compound & symmetry & method & result \\
\hline
Au$_{2}$BiAs & R$\bar{3}$m & r2SCAN meta-GGA & L* (CIELAB colour) 90; CIELAB a* 1; CIELAB yellow-blue coordinate b* -1; C* 2 \\
NbFeNiRu & Pmmm & r2SCAN meta-GGA & C44 120 GPa; C55 127 GPa; C66 132 GPa \\